Calculated properties

* La2FeAlO6 (R-3, No. 148), neutral point defect Fe_La, relative to the pure elements, supercell of 40 atoms: r2SCAN+rVV10 (remark: not the ground state) formation energy 7.88 eV
* YSc2N3 (P2/m, No. 10), neutral point defect Va_N (site 3 of 4), relative to the pure elements, supercell of 24 atoms: DFT-r2SCAN formation energy 4.00 eV
* LaYNb2O8 (C2), neutral La-on-Nb antisite (site 1 of 2), 24-atom cell, from the pure elements: DFT-PBEsol formation energy 4.21 eV
* PtSeS (P3m1, No. 156), neutral point defect Va_Pt (next to 6 S), relative to the pure elements, supercell of 36 atoms: rev-vdW-DF2 formation energy 3.48 eV
* Pt2Sn3 (P63/mmc), neutral N interstitial, 30-atom cell, Pt-rich: DFT-r2SCAN (remark: doubtful: it includes the strain energy of another functional's geometry) formation energy 2.76 eV
* GaB3As3Sb (Pmm2, No. 25), neutral point defect B_As (site 2 of 3), relative to the pure elements, supercell of 32 atoms: PET-OMAD-S+D3(BJ) (machine-learned potential) formation energy 0.97 eV
* zinc tin arsenide (P3m1, No. 156), neutral point defect Va_Zn, relative to the pure elements, supercell of 36 atoms: DFT (LDA) (remark: doubtful: it includes the strain energy of another functional's geometry) formation energy 1.90 eV
* Mo4S3Se3Te2 (Pm, No. 6), neutral point defect Va_Te (site 2 of 2), relative to the pure elements, supercell of 24 atoms: PET-MAD-S 1.6+D3(BJ) (machine-learned potential) formation energy 1.61 eV
* beta-germanium nitride, neutral point defect Va_Ge, Ge-rich case, periodic cell with 28 atoms: PET-OMat-S (machine-learned potential) formation energy 8.86 eV
* Hf4CN3 (Cmmm, No. 65), neutral point defect Va_C, relative to the pure elements, supercell of 32 atoms: rev-vdW-DF2 (remark: doubtful: it includes the strain energy of another functional's geometry) formation energy 2.56 eV
* Li2AuP (P-3m1, No. 164), neutral point defect Au_P, +1.2% biaxial strain in the (0001) plane of the ordered structure, 72-atom supercell, referenced to the pure elements: PBE+D3(BJ) (remark: doubtful: it includes the strain energy of another functional's geometry) formation energy 1.29 eV
* ordered Ga0.25Al0.75N (P-42m, No. 111), neutral point defect Va_Al (site 1 of 2), biaxially strained by -3% in the (001) plane, supercell of 32 atoms, pure-element chemical potentials: DFT-PBE (remark: doubtful: it includes the strain energy of another functional's geometry) formation energy 8.87 eV
* WMoS2Se2 (P-6m2, No. 187), neutral point defect Se_Mo, relative to the pure elements, supercell of 24 atoms: PBE+D3(BJ) formation energy 5.38 eV
* WZrS3Se (P3m1, No. 156), neutral point defect S_Se, relative to the pure elements, supercell of 24 atoms: DFT-PBE (remark: doubtful: it includes the strain energy of another functional's geometry) formation energy -0.37 eV
* antifluorite diberyllium boride (Fm-3m, No. 225), neutral point defect N_i, Be-rich case, periodic cell with 48 atoms: PET-OMAD-S (machine-learned potential) formation energy -2.40 eV
* Na2SrCdSb2 (Pmc2_1, No. 26), neutral point defect Cd_Sr, relative to the pure elements, supercell of 24 atoms: r2SCAN+rVV10 (remark: doubtful: it includes the strain energy of another functional's geometry) formation energy 2.82 eV
* Pt2Ge (P31m, No. 157), neutral point defect Va_Pt (10-fold site), Ge-rich case, periodic cell with 27 atoms: DFT-PBEsol formation energy -0.06 eV
* fcc platinum, neutral point defect Va_Pt, relative to the pure elements, supercell of 27 atoms: DFT-PBEsol formation energy 0.91 eV; vs experiment: Pt (Fm-3m): vacancy formation energy 1.4 eV (quenched-in resistivity)
* FeB-type hafnium monosilicide (Pnma, No. 62), neutral point defect B_i, Hf-rich case, periodic cell with 32 atoms: PET-OMAD-S (machine-learned potential) formation energy 1.40 eV
* rock-salt VC (Fm-3m), neutral N interstitial, 32-atom cell, V-rich: SevenNet-l3i5 (machine-learned potential) formation energy 3.12 eV
* In2Ga3AlP6 (P3m1, No. 156), neutral point defect Va_Ga (site 3 of 3), relative to the pure elements, supercell of 36 atoms: BLYP (remark: doubtful: it includes the strain energy of another functional's geometry) formation energy 3.55 eV
* TiNbMo2 (C2/m, No. 12), neutral point defect C_i, relative to the pure elements, supercell of 32 atoms: PET-OMat-S (machine-learned potential) formation energy -0.29 eV
* 2H-AuAlO2, neutral point defect H_i, relative to the pure elements, supercell of 32 atoms: DFT (LDA) (remark: doubtful: it includes the strain energy of another functional's geometry) formation energy 0.78 eV
* calcium fluoride (I4/mmm, No. 139), neutral point defect Va_F, Ca-rich chemical potentials, 24 atoms per supercell, biaxial ε∥ = +1% in (001): WC (remark: doubtful: it includes the strain energy of another functional's geometry) formation energy 0.66 eV